Calculated properties

Q: What does r²SCAN give for the (10-14) surface of HgCd3Pb2 (R-3m)?
A: The surface energy is 0.38 J/m2.

Task: estimate the r²SCAN result for the (102) face of arsenic pentoxide (P212121).
Answer: surface energy 0.85 J/m2